Calculations on a Si substitutional on Hf paired with a W substitutional on Hf (Si<sub>Hf</sub>–W<sub>Hf</sub>) in monoclinic HfO<sub>2</sub> (spin-polarized, total moment 0 μB at charge state +2 and 1 μB at charge state +1) with DD-r2SCAN yield a (2+/+) charge transition level above the VBM of 3.50 eV and a (2+/+) charge transition level below the CBM of 3.08 eV.
Calculations on a Be substitutional on Si paired with a P substitutional on Si (Be<sub>Si</sub>–P<sub>Si</sub>) in 4H-CSi (space group P6<sub>3</sub>mc, hexagonal) (lowest-energy configuration for each charge state) with r2SCAN meta-GGA (remark: not checked against measurements) yield a (0/−) charge transition level above the VBM of 0.49 eV, a dε(0/-1)/dP, referenced to the VBM of -3 meV/GPa and a rate of change with pressure of E<sub>C</sub> − E<sub>T</sub> for the (0/-1) level of 5 meV/GPa.
Calculations on a vacancy of O next to a vacancy of Zr in HfZrO4 (space group Pc) (on the O site with 1 Hf + 2 Zr neighbours at a mean 2.11 Å, net spin 1 μB at charge +1 and 0 μB at charge 0, in a metastable form at charge +1) with r2SCAN meta-GGA (remark: this method missed its lab check) yield a (+/0) charge transition level above the VBM of 0.26 eV and a (+/0) charge transition level below the CBM of 4.20 eV.
With DD-r2SCAN, we obtain for interstitial Ag in alpha-Al2O3 (space group R-3c) (in its lowest form at each charge) (remark: the same atoms are lower as another defect; not checked against measurements) a (3+/2+) charge transition level above the VBM of 1.93 eV, a dε(+3/+2)/dP, referenced to the VBM of -10 meV/GPa and a rate of change with pressure of E<sub>C</sub> − E<sub>T</sub> for the (+3/+2) level of 60 meV/GPa.